Simulation summary

amorphous phase of InGaZnO4 (270 K/ps quench), in the absence of defects by HSE06 ΔSCF on r²SCAN geometries (remark: such values missed their lab check; a learned potential made the glass) -> change in the mean binding-energy difference O 1s less In 3d (relative to crystalline In2O3, highest of 8 quenched samples) 0.16 eV, scatter (1σ) of the change in the mean binding-energy difference O 1s less In 3d (over 8 quenched samples) 0.07 eV, change in the mean binding-energy difference O 1s less Zn 2p (relative to crystalline ZnO, mean over 8 quenched samples) -0.35 eV, change in the mean binding-energy difference O 1s less Zn 2p (relative to crystalline ZnO, lowest of 8 quenched samples) -0.57 eV, change in the mean binding-energy difference O 1s less Zn 2p (relative to crystalline ZnO, highest of 8 quenched samples) -0.26 eV, scatter (1σ) of the change in the mean binding-energy difference O 1s less Zn 2p (over 8 quenched samples) 0.1 eV